DFT results

K4W2OCl10 (Fmmm), Se substitutional on Cl (Se_Cl) (3-fold site), substitution level 1/20 by DFT-PBEsol (remark: doubtful: it relaxed to a cell whose proportions differ from the given one's by over 8%) -> density of states within about 0.4 eV of the Fermi level 0.546 states/eV per atom